Simulation summary

r2SCAN predicts that Zr2Co12GaSi6 in Pm, no. 6 (distant dopant pair) has a shortest Ga···Ga pair distance d_min of 4.843 angstrom.
EAM (force field) predicts that MgZrCo2(110) in Fm-3m, no. 225 (6.5 Å thin film) has a γ_surf of 1.5 J/m2.
Measurements on Cu2CdSnTe4 (I-42m) find a = 6.198, c = 12.256 Å (stannite, 300 K). r2SCAN predicts that Cu2CdSnTe4 in I-42m, no. 121 has an a-axis lattice constant of 6.258 angstrom and a c of 12.36 angstrom.
WC gives Cd_Al (13-fold site) in TiFe2Al5 in I4/mmm, no. 139 (1/20 substitution) (remark: doubtful: it includes the strain energy of another functional's geometry) a substitution energy of 1.1 eV.